Formula & Case & Method & Remark & Initial-state oxygen 1s core-electron binding energy minus its mean value in the film without defects [eV] & Initial-state O 1s core-level shift (CLS) from the same atom's binding energy in the pristine structure [eV] \\
\hline
a-In–Ga–Zn–O with cation ratio In:Ga:Zn = 2:1:3 & O atom (bonded to 3 In and 1 Zn; to 3 In without the defect; 2.98 Å from the defect) at an O vacancy (charge +2; the missing O was bonded to 3 In and 1 Zn; nearest metals Zn at 2.1 Å, In at 2.2 Å, In at 2.4 Å, In at 2.6 Å and In at 3.5 Å) & DFT (r2SCAN) & not checked against measurements; a learned potential made the glass; includes a lasting rearrangement of the glass; without the cell's charged background, about 0.2 eV higher per unit of positive charge; with the core hole its sign may differ & 0.11 & 0.36 \\
a-In–Ga–Zn–O with cation ratio In:Ga:Zn = 1:3:6 & O atom (bonded to 4 Zn; 2.61 Å from the defect) at an O vacancy holding two H (charge 0; as two H on metals; the missing O was bonded to 4 Zn; nearest metals Zn at 1.8 Å, Zn at 2.1 Å, Zn at 2.4 Å, Zn at 2.8 Å and Ga at 3.4 Å) & DFT (r2SCAN) & not checked against measurements; a learned potential made the glass; with the core hole its sign may differ & -0.48 & -0.26 \\
amorphous indium-gallium oxide (1:5 In:Ga) & O atom (bonded to 3 Ga; 3.53 Å from the defect) at interstitial H (charge -1; as H on metal; nearest metals Ga at 1.5 Å, Ga at 2.3 Å, Ga at 2.9 Å, Ga at 3.3 Å and In at 3.4 Å) & DFT (r2SCAN) & not checked against measurements; a learned potential made the glass; usually not the lowest form at this charge; without the cell's charged background, about 0.2 eV higher per unit of positive charge; with the core hole its sign may differ & 0.57 & 0.01 \\
amorphous indium-zinc oxide (1:1 In:Zn) & O atom (bonded to 3 In and 1 Zn; 2.98 Å from the defect) at an O vacancy holding two H (charge 0; as two H on metals; the missing O was bonded to 3 In; nearest metals In at 1.9 Å, In at 2.3 Å, In at 2.4 Å, Zn at 3.2 Å and Zn at 3.3 Å) & DFT (r2SCAN) & not checked against measurements; a learned potential made the glass; includes a lasting rearrangement of the glass; with the core hole its sign may differ & 0.14 & -0.15 \\
amorphous indium-zinc oxide (1:5 In:Zn) & O atom (bonded to 4 Zn; 3.55 Å from the defect) at interstitial H (charge +1; as a hydroxyl; nearest metals Zn at 2.3 Å, Zn at 2.4 Å, Zn at 2.5 Å, Zn at 2.6 Å and Zn at 3.1 Å) & DFT (r2SCAN) & not checked against measurements; a learned potential made the glass; without the cell's charged background, about 0.2 eV higher per unit of positive charge; with the core hole its sign may differ & 0.10 & -0.02 \\
amorphous gallium-zinc oxide (5:1 Ga:Zn) & O atom (bonded to 3 Ga; 2.79 Å from the defect) at an O vacancy holding two H (charge +2; as one H on metal and a hydroxyl; the missing O was bonded to 3 Ga; nearest metals Ga at 1.8 Å, Ga at 2.0 Å, Ga at 2.2 Å, Ga at 3.1 Å and Zn at 3.6 Å) & DFT (r2SCAN) & not checked against measurements; a learned potential made the glass; without the cell's charged background, about 0.2 eV higher per unit of positive charge; with the core hole its sign may differ & 0.10 & 0.21 \\
Ga2O3 (amorphous) & O atom (bonded to 3 Ga; 1.63 Å from the defect) at interstitial H (charge -1; as a hydroxyl; nearest metals Ga at 2.4 Å, Ga at 2.6 Å, Ga at 2.6 Å, Ga at 2.7 Å and Ga at 2.8 Å) & DFT (r2SCAN) & not checked against measurements; a learned potential made the glass; metals trap two of the electrons; includes a lasting rearrangement of the glass; without the cell's charged background, about 0.2 eV higher per unit of positive charge; with the core hole its sign may differ & 0.10 & 0.22 \\
a-In–Ga–Zn–O with cation ratio In:Ga:Zn = 3:1:2 & O atom (bonded to 2 In and 2 Zn; 2.61 Å from the defect) (the higher in shift of 2 such) at interstitial H (charge -1; as H on metal; nearest metals In at 1.9 Å, In at 2.0 Å, Zn at 2.3 Å, Zn at 2.8 Å and In at 3.2 Å) & DFT (r2SCAN) & not checked against measurements; a learned potential made the glass; usually not the lowest form at this charge; without the cell's charged background, about 0.2 eV higher per unit of positive charge; with the core hole its sign may differ & 0.12 & -0.40 \\
amorphous Ga-Zn oxide (Ga:Zn = 1:1) & O atom (bonded to 1 Ga and 2 Zn; 3.03 Å from the defect) at an O vacancy (charge +2; the missing O was bonded to 2 Ga and 1 Zn; nearest metals Ga at 2.0 Å, Ga at 2.1 Å, Zn at 2.5 Å, Ga at 3.3 Å and Ga at 3.4 Å) & DFT (r2SCAN) & not checked against measurements; a learned potential made the glass; without the cell's charged background, about 0.2 eV higher per unit of positive charge; with the core hole its sign may differ & -0.44 & 0.12 \\
a-In–Ga–Zn–O with cation ratio In:Ga:Zn = 1:1:4 & O atom (bonded to 1 Ga and 3 Zn; 3.06 Å from the defect) at interstitial H (charge -1; as H on metal; nearest metals Zn at 1.6 Å, Zn at 1.8 Å, Zn at 2.7 Å, Zn at 3.0 Å and Ga at 3.1 Å) & DFT (r2SCAN) & not checked against measurements; a learned potential made the glass; usually not the lowest form at this charge; without the cell's charged background, about 0.2 eV higher per unit of positive charge; with the core hole its sign may differ & -0.06 & 0.08 \\
amorphous InGaZnO4 of low density (4.75 g/cm³) & O atom (bonded to 2 In, 1 Ga and 1 Zn; 3.27 Å from the defect) at an O vacancy (charge 0; the missing O was bonded to 2 In and 1 Ga; nearest metals Ga at 1.4 Å, In at 2.0 Å, In at 2.0 Å, Ga at 3.1 Å and Zn at 3.1 Å) & DFT (r2SCAN) & not checked against measurements; a learned potential made the glass; with the core hole its sign may differ & 0.10 & -0.19 \\
amorphous In-Ga oxide (In:Ga = 1:2) & O atom (of a hydroxyl; neighbours Ga at 1.87 Å (which has 4 O), Ga at 2.20 Å (5 O), Ga at 2.31 Å (5 O); H at 1.008 Å; 1.01 Å from the defect) at interstitial H (charge +1; as a hydroxyl; nearest metals Ga at 2.2 Å, Ga at 2.4 Å, Ga at 2.7 Å, Ga at 2.7 Å and Ga at 2.8 Å) & DFT (r2SCAN) & not checked against measurements; a learned potential made the glass; includes a lasting rearrangement of the glass; without the cell's charged background, about 0.2 eV higher per unit of positive charge; with the core hole its sign may differ & 0.61 & 0.45 \\
a-In–Ga–Zn–O with cation ratio In:Ga:Zn = 3:2:1 & O atom (bonded to 3 In and 1 Ga; 3.15 Å from the defect) at an O vacancy (charge +2; the missing O was bonded to 4 In; nearest metals In at 2.2 Å, In at 2.4 Å, In at 2.5 Å, In at 2.5 Å and In at 3.0 Å) & DFT (r2SCAN) & not checked against measurements; a learned potential made the glass; without the cell's charged background, about 0.2 eV higher per unit of positive charge; with the core hole its sign may differ & -0.05 & -0.15 \\
amorphous Ga-Zn oxide (Ga:Zn = 2:1) & O atom (bonded to 3 Ga; to 2 Ga and 1 Zn without the defect; 1.71 Å from the defect) at interstitial H (charge -1; as a hydroxyl; nearest metals Ga at 2.4 Å, Ga at 2.4 Å, Ga at 2.6 Å, Ga at 2.9 Å and Ga at 3.0 Å) & DFT (r2SCAN) & not checked against measurements; a learned potential made the glass; metals trap two of the electrons; includes a lasting rearrangement of the glass; without the cell's charged background, about 0.2 eV higher per unit of positive charge; with the core hole its sign may differ & -0.09 & -0.54 \\
a-In–Ga–Zn–O with cation ratio In:Ga:Zn = 1:4:1 & O atom (bonded to 3 Ga; 3.70 Å from the defect) at an O vacancy holding two H (charge +2; as one H on metal and a hydroxyl; the missing O was bonded to 2 Ga and 1 Zn; nearest metals Ga at 1.9 Å, Ga at 2.2 Å, Zn at 2.6 Å, Ga at 3.0 Å and Ga at 3.6 Å) & DFT (r2SCAN) & not checked against measurements; a learned potential made the glass; without the cell's charged background, about 0.2 eV higher per unit of positive charge; with the core hole its sign may differ & 0.80 & 0.02 \\
amorphous indium-gallium oxide (2:1 In:Ga) & O atom (bonded to 3 In and 1 Ga; 3.49 Å from the defect) at interstitial H (charge -1; as a hydroxyl; nearest metals Ga at 2.4 Å, In at 2.5 Å, In at 2.7 Å, In at 2.7 Å and In at 2.8 Å) & DFT (r2SCAN) & not checked against measurements; a learned potential made the glass; metals trap two of the electrons, and in HSE06 such forms are almost never as stable as charge +1; without the cell's charged background, about 0.2 eV higher per unit of positive charge; with the core hole its sign may differ & 0.16 & -0.18 \\
a-In–Ga–Zn–O with cation ratio In:Ga:Zn = 3:1:1 & O atom (bonded to 3 In and 1 Ga; 3.99 Å from the defect) at interstitial H (charge +1; as a hydroxyl; nearest metals In at 2.5 Å, Ga at 2.6 Å, Zn at 2.6 Å, In at 2.6 Å and In at 2.7 Å) & DFT (r2SCAN) & not checked against measurements; a learned potential made the glass; without the cell's charged background, about 0.2 eV higher per unit of positive charge; with the core hole its sign may differ & 0.33 & 0.53 \\
amorphous indium-zinc oxide (2:1 In:Zn) & O atom (bonded to 3 In and 1 Zn; to 2 In and 2 Zn without the defect; 2.80 Å from the defect) at an O vacancy holding one H (charge -1; as H on metal; the missing O was bonded to 2 In and 2 Zn; nearest metals Zn at 1.8 Å, In at 1.8 Å, Zn at 2.3 Å, In at 2.3 Å and Zn at 3.3 Å) & DFT (r2SCAN) & not checked against measurements; a learned potential made the glass; the structure isn't a minimum in HSE06; it may ionize in a larger cell; metals trap two of the electrons, and in HSE06 such forms are almost never as stable as charge +1; without the cell's charged background, about 0.2 eV higher per unit of positive charge; with the core hole its sign may differ & -0.25 & 0.10 \\
amorphous indium-zinc oxide (1:2 In:Zn) & O atom (bonded to 1 In and 2 Zn; 3.56 Å from the defect) at an O vacancy holding one H (charge +1; as H on metal; the missing O was bonded to 1 In and 3 Zn; nearest metals Zn at 1.7 Å, Zn at 2.0 Å, Zn at 2.3 Å, In at 2.8 Å and In at 3.1 Å) & DFT (r2SCAN) & not checked against measurements; a learned potential made the glass; includes a lasting rearrangement of the glass; without the cell's charged background, about 0.2 eV higher per unit of positive charge; with the core hole its sign may differ & -0.34 & 0.02 \\
amorphous gallium-zinc oxide (1:5 Ga:Zn) & O atom (bonded to 1 Ga and 3 Zn; to 1 Ga and 2 Zn without the defect; 3.11 Å from the defect) at interstitial H (charge -1; as a hydroxyl; nearest metals Zn at 2.3 Å, Zn at 2.4 Å, Zn at 2.6 Å, Ga at 2.6 Å and Zn at 2.6 Å) & DFT (r2SCAN) & not checked against measurements; a learned potential made the glass; metals trap two of the electrons, and in HSE06 such forms are almost never as stable as charge +1; includes a lasting rearrangement of the glass; without the cell's charged background, about 0.2 eV higher per unit of positive charge; with the core hole its sign may differ & 0.28 & 0.46 \\
a-In–Ga–Zn–O with cation ratio In:Ga:Zn = 2:3:1 & O atom (bonded to 1 In and 2 Ga; 2.71 Å from the defect) at interstitial H (charge +1; as a hydroxyl; nearest metals Ga at 2.4 Å, Ga at 2.6 Å, In at 2.7 Å, Ga at 2.8 Å and Ga at 3.0 Å) & DFT (r2SCAN) & not checked against measurements; a learned potential made the glass; without the cell's charged background, about 0.2 eV higher per unit of positive charge; with the core hole its sign may differ & -0.05 & -0.09 \\
amorphous indium-gallium oxide (1:1 In:Ga) & O atom (bonded to 1 In and 2 Ga; 3.45 Å from the defect) at interstitial H (charge +1; as a hydroxyl; nearest metals In at 2.6 Å, In at 2.6 Å, In at 3.0 Å, In at 3.4 Å and In at 3.4 Å) & DFT (r2SCAN) & not checked against measurements; a learned potential made the glass; without the cell's charged background, about 0.2 eV higher per unit of positive charge; with the core hole its sign may differ & 0.09 & -0.03 \\
a-In–Ga–Zn–O with cation ratio In:Ga:Zn = 5:1:6 & O atom (bonded to 4 Zn; 3.13 Å from the defect) at an O vacancy (charge 0; the missing O was bonded to 2 In and 2 Zn; nearest metals In at 1.6 Å, In at 1.9 Å, Zn at 2.3 Å, Zn at 2.7 Å and Zn at 2.9 Å) & DFT (r2SCAN) & not checked against measurements; a learned potential made the glass; with the core hole its sign may differ & -0.25 & 0.13 \\
amorphous In-Ga oxide (In:Ga = 3:1) & O atom (neighbours Ga at 1.87 Å (which has 5 O), In at 2.17 Å (5 O), In at 2.21 Å (6 O), In at 2.30 Å (5 O); 2.55 Å from the defect) at an O vacancy holding two H (charge 0; as two H on metals; the missing O was bonded to 3 In and 1 Ga; nearest metals In at 2.1 Å, Ga at 2.2 Å, In at 2.3 Å, In at 2.4 Å and In at 3.3 Å) & DFT (r2SCAN) & not checked against measurements; a learned potential made the glass; with the core hole its sign may differ & -0.21 & 0.38 \\